Simulation summary

Compound, Space group, System, Functional, Remark, Result
gallium nitride (GaN), -, pair made of As incorporated on the N sublattice and Zn incorporated on the Ga sublattice, HSE06, As_N–Zn_Ga(+3) can rearrange into a lower defect; As_N–Zn_Ga can rearrange into a lower defect, total magnetic moment in charge state +3 0 Bohr magnetons
TlAlGeS3, P2_1/m, Si incorporated on the Al sublattice, r2SCAN with HSE06 band edges, -, 0–0 transition energy for hole capture starting from charge state 0 0.88 eV; Franck-Condon shift d_FC for capture of a hole by a center of charge 0 0.30 eV; mean phonon energy of the q → q + 1 hole-capture transition with q = 0 29 meV; classical activation energy for non-radiative capture of a hole by the defect with charge 0 0.27 eV; emission peak energy for radiative hole capture in charge state 0 0.58 eV; photoluminescence linewidth at 300 K for recombination of a valence-band hole with the defect in charge state 0 0.31 eV
C28H28Br2Cd2N4O10, P-1, "(101) facet, O termination above H, from the bulk band edges", r2SCAN+rVV10, -, IP 6.2 eV
ecandrewsite (zinc metatitanate), -, Ti self-interstitial, r2SCAN with HSE06 band edges, further charges may be stable, (3+/4+) CTL above the VBM 2.72 eV; (3+/4+) CTL below the CBM 2.04 eV; (2+/3+) CTL above the VBM 3.06 eV; (2+/3+) CTL below the CBM 1.71 eV
ordered Mg0.75Cd0.25S, P-43m, "(211) facet, a half-occupied layer of Mg2S2 termination above MgCdS2, from the bulk band edges", HSE06, -, IP 7.1 eV
B-tantalum pentoxide, -, "neutral Ta vacancy, Ta-rich chemical potentials", r2SCAN, -, E_f (unrelaxed) 20.10 eV; change in total magnetization 1 Bohr magnetons
Ag2CuAsS4, I-4, "(110) surface, ending in S over AgCu, from the bulk band edges", HSE06, -, conduction band minimum below the vacuum level 5.2 eV
Ba2ZnF6, I4/mmm, "(116) facet, F termination above a half-occupied layer of F and Ba, from the bulk band edges", r2SCAN, -, conduction band minimum below the vacuum level 1.4 eV
Bi12SnO20, I23, -, r2SCAN, -, Sn–O nearest-neighbor distance 1.97 angstrom; Bi–O nearest-neighbor distance 2.07 angstrom
Mg2GeSe4, Pnma, "Li on Mg's site, site 4c at 0.23 0.25 0.5, in the growth that favours it most", r2SCAN with HSE06 band edges, -, ΔH_f (E_F = E_VBM + E_g/2) 0.14 eV
CaAlO(BO3), Ccc2, -, r2SCAN, -, B–O nearest-neighbor distance 1.36 angstrom; Al–O nearest-neighbor distance 1.73 angstrom; Ca–O nearest-neighbor distance 2.33 angstrom
Zr2Ru3Sb2, R3m, "(10-11) facet, Zr termination above Ru, Sb, Ru, Zr and Ru, from the bulk band edges", r2SCAN, -, IP 3.0 eV